First-principles data

Calculations on the Cd_Ga-Cd_Ga complex in wurtzite GaN (charge +1, spin 3/2, about C1 symmetry, nucleus: Ga with 4 N at 1.94 Å, 5.18 Å from the atom with the most spin) with HSE06 hybrid DFT (remark: the isotropic part lacks core polarization) yield a ⁶⁹Ga isotropic hyperfine coupling of -31.4 MHz and an anisotropic part (A∥ − a_iso)/2 of the ⁶⁹Ga hyperfine interaction of 0.59 MHz.